Calculated properties

InSb3SeTe5 [R3m, No. 160], neutral tellurium vacancy defect (Vac(Te)) (site 4 of 5), periodic cell with 40 atoms / r2SCAN+D3(BJ) / mean outward shift of the defect site's first shell of neighbours: -0.110 Å / largest shift of a host atom: 0.149 Å
Sr3Cu2Ge3 [Cmcm], neutral Sr vacancy (9-fold site), 32-atom cell / r2SCAN (remark: doubtful: the cell, or its vacuum, may be too small for this result) / mean outward shift of the defect site's first shell of neighbours: -0.106 Å / largest shift of a host atom: 1.509 Å
Y2Sn3Sb [I41/amd], neutral Y vacancy, 24-atom cell / r2SCAN / mean outward shift of the defect site's first shell of neighbours: -0.051 Å / largest shift of a host atom: 0.237 Å
NbCo7 [Fm-3m, No. 225], neutral niobium vacancy defect (Vac(Nb)), periodic cell with 32 atoms / PBEsol / mean outward shift of the defect site's first shell of neighbours: -0.116 Å / largest shift of a host atom: 0.116 Å
V6WSi [Pm-3], neutral Si vacancy, 32-atom cell / r2SCAN / mean outward shift of the defect site's first shell of neighbours: 0.050 Å / largest shift of a host atom: 0.059 Å
In3GaTe3S [Cm, No. 8], neutral sulfur-on-indium antisite (S(In)) (4-fold site), periodic cell with 32 atoms / r2SCAN / mean outward shift of the defect site's first shell of neighbours: 0.087 Å / largest shift of a host atom: 0.732 Å
Zr6RuIn [R-3, No. 148], neutral indium vacancy defect (Vac(In)), periodic cell with 32 atoms / r2SCAN / mean outward shift of the defect site's first shell of neighbours: 0.015 Å / largest shift of a host atom: 0.048 Å
BaRh3Ge2 [Imma, No. 74], neutral germanium vacancy defect (Vac(Ge)), periodic cell with 36 atoms / PBEsol / mean outward shift of the defect site's first shell of neighbours: -0.091 Å / largest shift of a host atom: 0.366 Å